Calculated properties

DFT (LDA) predicts that Fe2BiSbO8 (space group Immm) has a near-Fermi-level density of states (DOS, window half-width ≈ 0.4 eV) of 0.427 states/eV per atom and a largest atomic spin magnetic moment of 3.679 μ_B. DFT (LDA) predicts that the Cr-Rh-Pb compound CrRh2Pb (space group #139) (+2% equibiaxial strain in (001)) has a near-Fermi-level density of states (DOS, window half-width ≈ 0.4 eV) of 0.785 states/eV per atom and a largest atomic spin magnetic moment of 2.747 μ_B. DFT-PBEsol predicts that the Mn-Ni-Ga compound MnNi5Ga6 (space group #71) (remark: not the ground state) has a near-Fermi-level density of states (DOS, window half-width ≈ 0.4 eV) of 0.553 states/eV per atom, a spin polarization P close to the Fermi level of -3.22 % and a largest atomic spin magnetic moment of 1.777 μ_B. DFT-PBEsol gives hafnium zirconium boride (HfZrB) (space group #11) (P21/m ordered phase, 54% dissimilar pairs) a near-Fermi-level density of states (DOS, window half-width ≈ 0.4 eV) of 0.626 states/eV per atom and an energy relative to the P2/m ordering of 2.119 meV/atom. rev-vdW-DF2 gives Sr2NiO2Br2 (space group #139) (alternating spin-up and spin-down (110) planes) a near-Fermi-level density of states (DOS, window half-width ≈ 0.4 eV) of 0.634 states/eV per atom, a largest atomic spin magnetic moment of 0.000 μ_B and a total energy relative to the FM-initialised calculation of 19.03 meV per Ni atom. DFT-HSE06 predicts that the Cu-Ta compound Cu3Ta13 (space group #38) (same cell size and shape as Cu3Mo13) has a near-Fermi-level density of states (DOS, window half-width ≈ 0.4 eV) of 0.612 states/eV per atom. DFT-r2SCAN predicts that AuSbAs (space group #198) (pressure: 1 GPa) has a near-Fermi-level density of states (DOS, window half-width ≈ 0.4 eV) of 0.383 states/eV per atom. DFT-r2SCAN gives Fe4PdPtB4 (space group P4/m) (spins alternating (001) planes) a near-Fermi-level density of states (DOS, window half-width ≈ 0.4 eV) of 0.576 states/eV per atom, a largest atomic spin magnetic moment of 2.726 μ_B and an energy relative to the ferromagnetically initialized state of 14.85 meV per Fe atom.